Calculated properties

CoPd2Ni5 (Immm), (001) surface, 7.5 Å film
functional: r²SCAN
mean distance to the closest neighbouring atom: 2.454 angstrom
vertical distance between the film's topmost and bottommost nuclei: 6.867 angstrom
smallest interatomic separation: 2.428 angstrom

L12 PdCu3 (Pm-3m), Hf substituting for Pd, 1 in 8
functional: SevenNet-0 (machine-learned potential)
substitution energy: 0.4 eV

scheelite-type CaMoO4 (I41/a, tetragonal), S_O center, 1 of 16 replaced
functional: r²SCAN
substitution energy: 3.7 eV

Pt3Cu (R-3m)
functional: r²SCAN
calculated E_gap: 0.0 eV